Calculated properties

We ran r²SCAN on LaBi2O4Br [P4/mmm] (-1.6% uniaxial strain along [100]) and found that its energy relative to the unstrained cell is 1.759 meV/atom and its uniaxial stress, positive in tension is -1.885 GPa. When post-perovskite MgGeO3 [Cmcm] ((100) plane strained biaxially by -1%) is calculated with CHGNet 0.3.0 (machine-learned potential), the energy relative to the unstrained cell is 2.064 meV/atom and the mean in-plane stress, positive in tension is -3.477 GPa. We ran r²SCAN+rVV10 on Mg3BN3 [P63/mmc] ((0001) plane strained biaxially by +0.75%) and found that its energy relative to the unstrained cell is 0.879 meV/atom and its mean in-plane stress, positive in tension is 1.709 GPa. We ran PET-OMat-S (machine-learned potential) on monoclinic Ga2S3 (-1.5% uniaxial deformation along [010], cell otherwise fixed) and found that its energy relative to the unstrained cell is 0.861 meV/atom and its uniaxial stress, positive in tension is -0.834 GPa. When CaCdAl8O14 [C2] (+1.5% [010] uniaxial strain) is calculated with PBEsol, the energy relative to the unstrained cell is 1.285 meV/atom and the uniaxial stress, positive in tension is 2.287 GPa. When CuGePS [R3m] (applied [1-100]–[11-20] shear of +3.38%) is calculated with PET-OMAD-S (machine-learned potential), the energy relative to the unstrained cell is 2.292 meV/atom and the shear stress is 1.217 GPa. When BaScSiF [P4/nmm] ((100) plane strained biaxially by -0.75%) is calculated with r²SCAN, the energy relative to the unstrained cell is 0.794 meV/atom and the mean in-plane stress, positive in tension is -0.681 GPa. We ran r²SCAN on SrPbSn2O6 [R3] (-1.6% uniaxial strain along [0001]) and found that its energy relative to the unstrained cell is 0.826 meV/atom and its uniaxial stress, positive in tension is -1.111 GPa. We ran PET-MAD-S 1.6 (machine-learned potential) on B2AsSb [R3m] (ε_biax = +2.4% in the (0001) plane, all other strains zero) and found that its energy relative to the unstrained cell is 16.30 meV/atom and its mean in-plane stress, positive in tension is 6.564 GPa. We ran r²SCAN on TiNiGe [Pnma] (-1% [010] uniaxial strain) and found that its energy relative to the unstrained cell is 0.801 meV/atom and its uniaxial stress, positive in tension is -1.863 GPa. When K2Ba2BiSb [P-4m2] ((100) plane strained biaxially by -1.5%) is calculated with PBEsol, the energy relative to the unstrained cell is 2.215 meV/atom and the mean in-plane stress, positive in tension is -0.521 GPa. When B3 BeS ((001) plane strained biaxially by -1.5%) is calculated with PET-OMat-S (machine-learned potential), the energy relative to the unstrained cell is 3.614 meV/atom and the mean in-plane stress, positive in tension is -2.691 GPa. We ran PBEsol on Cd3Zn2Te5 [R3m] (+3% [11-20] uniaxial strain) and found that its energy relative to the unstrained cell is 3.908 meV/atom and its uniaxial stress, positive in tension is 1.310 GPa. We ran PBEsol on LaPbSbO6 [P312] (+1% biaxial strain in the (11-20) plane) and found that its energy relative to the unstrained cell is 1.438 meV/atom and its mean in-plane stress, positive in tension is 1.542 GPa. We ran PBEsol on BaS2 [Immm] (ε_biax = +3.6% in the (010) plane, all other strains zero) and found that its energy relative to the unstrained cell is 17.69 meV/atom and its mean in-plane stress, positive in tension is 2.520 GPa. When YAlF6 [Fm-3m] ((001) plane strained biaxially by -1.5%) is calculated with r²SCAN, the energy relative to the unstrained cell is 6.320 meV/atom and the mean in-plane stress, positive in tension is -4.465 GPa. We ran PET-MAD-S 1.6 (machine-learned potential) on monoclinic Ga2O3 (+2% [010] uniaxial strain) and found that its energy relative to the unstrained cell is 3.285 meV/atom and its uniaxial stress, positive in tension is 5.012 GPa. We ran HSEsol on SnGe5 [Imm2] ((010) plane strained biaxially by +1.5%) and found that its energy relative to the unstrained cell is 5.375 meV/atom and its mean in-plane stress, positive in tension is 2.312 GPa. We ran PET-OMat-S (machine-learned potential) on VMo3N4 [P-6m2] (applied [0001]–[1-100] shear of +3.6%) and found that its energy relative to the unstrained cell is 9.111 meV/atom and its shear stress is 8.243 GPa. When Ca2LaNbO6 [R3] ((0001) plane strained biaxially by +1%) is calculated with PBEsol, the energy relative to the unstrained cell is 2.144 meV/atom and the mean in-plane stress, positive in tension is 2.428 GPa. When zinc-blende MgSe [F-43m] (+1.2% biaxial strain in the (111) plane) is calculated with MACE-MPA-0 (machine-learned potential), the energy relative to the unstrained cell is 2.228 meV/atom and the mean in-plane stress, positive in tension is 1.082 GPa. When Zn2STe [P3m1] (+1% uniaxial strain along [11-20]) is calculated with Stillinger-Weber (force field), the energy relative to the unstrained cell is 0.889 meV/atom and the uniaxial stress, positive in tension is 1.144 GPa. We ran PET-OMAD-S (machine-learned potential) on Mg2ScPd2 [C2/m] (+1.6% uniaxial deformation along [001], cell otherwise fixed) and found that its energy relative to the unstrained cell is 1.714 meV/atom and its uniaxial stress, positive in tension is 1.905 GPa. When Cu2MnSiSe4 [I-42m] ((001) plane strained biaxially by +1.6%) is calculated with SevenNet-0 (machine-learned potential), the energy relative to the unstrained cell is 1.990 meV/atom and the mean in-plane stress, positive in tension is 0.909 GPa.